Simulation summary

formula	space group	system	theory	remark	result
gas-phase ligand exchange Ru(dmpd)2 + AlCl3 → Ru(dmpd)Cl + Al(dmpd)Cl2	-	dmpd: 2,4-dimethylpentadienyl	PW6B95-D3(BJ)//ωB97X-D3(BJ)	not checked against measurements	transition-state enthalpy at 298 K (relative to the separated reactants, singlet path, step 1 of 2) -33.6 kJ/mol
Ta	No. 229	point defect Heᵢ, most stable site, He next to 4 Ta	r2SCAN	rough, from a coarse k-mesh	relaxation volume 5.8 Å³
hydrogen transfer from C₂H₆* to the Sc/Si-terminated ScSi(010) surface (c < a < b axis convention) to give C₂H₅* and H*	-	-	harmonic transition-state theory on RPBE//rev-vdW-DF2	-	log10 of the forward rate constant in s⁻¹ (200 °C) -1.3; log10 of the forward rate constant in s⁻¹ (300 °C) 0.9; log10 of the forward rate constant in s⁻¹ (400 °C) 2.5; log10 of the backward rate constant in s⁻¹ (300 °C, per site at unit coverages) 2.5; log10 of the reaction probability per collision from the gas (300 °C) -14.5
aqueous cleavage of the Si-O bond of Si(OSiH3)2(O⁻)-OSiH3 (a cluster model of SiO2 in an alkali) by F⁻	-	3 further explicit waters, etchant at 1 mol/L, associative path	ωB97M-V/SMD//B3LYP-D4	this method missed its lab check; a structure keeps a stray imaginary mode; continuum solvation is poor at so high a charge	gas-phase electronic part of the Gibbs energy barrier at 25 °C 190.0 kJ/mol; continuum solvation part of the Gibbs energy barrier at 25 °C -192.1 kJ/mol; zero-point part of the Gibbs energy barrier at 25 °C 10.7 kJ/mol; thermal enthalpy part of the Gibbs energy barrier at 25 °C -6.2 kJ/mol; entropic (-TΔS) part of the Gibbs energy barrier at 25 °C 72.8 kJ/mol
amorphous In-Ga-Zn oxide (In:Ga:Zn = 2:1:1)	-	O atom (bonded to 3 In; 2.93 Å from the defect) at an O vacancy with one H 2.6 Å away (charge -1; as H on metal; the missing O was bonded to 3 In; the metals nearest to the vacant site are In at 1.7 Å, In at 1.8 Å, In at 2.3 Å, In at 3.1 Å and Ga at 3.4 Å)	LAK on r2SCAN geometries	such values missed their lab check; a learned potential made the glass; it may ionize in a larger cell; metals trap two of the electrons, and in HSE06 such forms are almost never as stable as charge +1	quadrupole coupling C_Q of ¹⁷O 3.89 MHz
clean (111) surface of rhodium	-	Mo atom (bonded to 5 Cl, and to 3 Rh of the surface) of intact adsorbed MoCl5, coverage 1.01 per nm²	PBEsol ΔSCF on r2SCAN+rVV10 geometries	its lab check passed, but had no case like this; includes a rearrangement of the slab; its calibration, in a metal, may not carry over; about the mean of a spin-split line; less sure for a transition metal in a compound	core-level Mo 3d5/2 binding energy (from the Fermi level, calibrated to one measured line) 228.58 eV
c-BN	-	interstitial cobalt diffusion, path: the lowest for long-range travel, charge +1	r2SCAN	a rival form or path lies close; not checked against measurements	lowest principal value of the saddle's elastic dipole less the ground state's orientation average (positive if it expands the crystal) -16.4 eV; middle principal value of the saddle's elastic dipole less the ground state's orientation average (positive if it expands the crystal) 8.2 eV; highest principal value of the saddle's elastic dipole less the ground state's orientation average (positive if it expands the crystal) 18.8 eV
a-InGaZnO₄ with 6.9 surface OH sites per nm²	-	band of the O-H stretch of hydrogen-bonded OH bonded to Ga (one mode per cell) at the reacting site before the step O-ZrCl3* + H2O → O-ZrCl2(OH)* + HCl (earlier: ZrCl4 binds at O-H and loses Cl as HCl), 1.2 nm² cell	PBEsol	one small patch, and a learned potential made the glass; other bonds also changed, which the equation doesn't show	mean length of the stretching bonds 0.988 Å
otherwise clean GaAs(111)A 2×2 surface	-	reaction C(CH3)3* → H* + CH2C(CH3)2(g) (β-hydride elimination; the group's β H atom goes to a surface As atom that is bonded to its site) at two bonded surface atoms (Ga-C(CH3)3 and bare As), 1.66 nm² cell	r2SCAN+rVV10	-	H-As distance at the transition state (a bond that the reaction forms) 1.59 Å; C-H distance at the transition state (a bond that the reaction breaks) 1.82 Å; Ga-C distance at the transition state (a bond that the reaction breaks, shorter of two) 2.10 Å; Ga-C distance at the transition state (a bond that the reaction breaks, longer of two) 2.88 Å; lower bound on the transition state's imaginary frequency 765 cm-1
non-crystalline In–Ga–Zn oxide with [In]:[Ga]:[Zn] = 1:1:4	-	O atom (bonded to 1 In, 1 Ga and 1 Zn; 2.60 Å from the defect) at an O vacancy (charge +2; the missing O was bonded to 1 In and 3 Zn; nearest metals Zn at 1.8 Å, Zn at 2.0 Å, Zn at 2.2 Å, In at 2.4 Å and Ga at 3.5 Å)	HSE06 on r2SCAN geometries	such values missed their lab check; a learned potential made the glass	quadrupole coupling C_Q of ¹⁷O 5.19 MHz
MgO	-	point defect Au_{Mg}, net spin 0 μB at charge +3 and 1 μB at charge +2	HSE06	such energies were too low in their lab check	vertical emission energy if radiative (electron capture at charge +3) 4.17 eV; vertical photoionization energy (hole release from charge +3) 2.37 eV
non-crystalline In–Ga–Zn oxide with [In]:[Ga]:[Zn] = 1:2:1	-	O atom (bonded to 3 Ga; to 3 Ga and 1 Zn without the defect; 3.93 Å from the defect) at an O vacancy with one H 2.4 Å away (charge -1; as H on metal; the missing O was bonded to 3 Ga; the metals nearest to the vacant site are Ga at 1.4 Å, Zn at 2.0 Å, Ga at 2.3 Å, Zn at 3.0 Å and Ga at 3.2 Å)	LAK on r2SCAN geometries	such values missed their lab check; a learned potential made the glass; metals trap two of the electrons, and in HSE06 such forms are almost never as stable as charge +1	quadrupole coupling C_Q of ¹⁷O 3.78 MHz
bare Mo(110) slab	-	one impact of a neutral 75 eV Ar atom, incident along the normal, on a line that passes 0.87 Å from Mo at the top and 0.84 Å from Mo 2.1 Å below the top, slab at 0 K, depths below the host's highest atom, negative above it	r2SCAN molecular dynamics	one trajectory, not a mean	depth of the projectile (at 0.7 fs) -4.12 Å; depth of the projectile (at 4.1 fs) -3.47 Å; depth of the projectile (at 7.5 fs) -2.82 Å; depth of the projectile (at 10.9 fs) -2.17 Å; depth of the projectile (at 14.4 fs) -1.52 Å; depth of the projectile (at 18.4 fs) -0.90 Å
CuAl₂	No. 140	randomly distributed Ag_Al substitutional defects, 6.2 per 100 lattice sites, or 9% of the Al sites, atoms at rest, averaged over directions	PBEsol + Kubo-Greenwood	-	residual resistivity 16.9 μΩ cm; residual resistivity per defect concentration 2.7 μΩ cm per % of sites
pristine (0001) facet of β-phase Si₃N₄	-	surface Si atom (bonded to 3 N, and to C of the adsorbate; 0.2 Å below the adsorbate-free surface's top heavy atom; one of 2 alike) beside reacted AlMe2(OiPr) (split into Al (on N), 2 × CH3 (on Si) and C3H7O (on Si)), coverage 0.67 per nm²	r2SCAN on r2SCAN+rVV10 geometries	the surface is metastable, as it has a lower form; other products may be lower	Bader charge of Si (ground state) 2.98 e; Bader charge of Si (with the core hole, counting its charge) 2.61 e; range of the initial-state Si 2p3/2 shifts over the like atoms (highest less lowest) 0.07 eV
lone Mn adatom on 3% biaxially compressed Ru(0001)	-	-	transition-state theory on PBEsol with r2SCAN+rVV10's prefactor	not checked against measurements	rate per path of hopping in the easiest direction (25 °C) 3.6e+09 s⁻¹; rate per path of hopping in the easiest direction (100 °C) 1.3e+10 s⁻¹; rate per path of hopping in the easiest direction (250 °C) 5.5e+10 s⁻¹